Computed values

Task: estimate the GW (G₀W₀@r2SCAN) result for CdGaAsSe [R3m].
Answer: calculated electronic band gap 1.13 eV